First-principles data

Within ωB97M-V/SMD//B3LYP-D4 with no outer waters, [Sb(OH)4(H2O)2]⁺(aq) (geometry: distorted octahedral, multiplicity: 1) is found to have a smallest Sb–O(hydroxide) Wiberg bond index (WBI) of 0.67, a largest Sb–hydroxide Wiberg bond order of 0.68, a smallest Sb–O(water) Wiberg bond index (WBI) of 0.30 and a max Wiberg BO for Sb–aqua bonds of 0.32.